Computed values

CsIF2 (R-3m, rhombohedral)
functional: WC
computed Eg (direct): 2.659 eV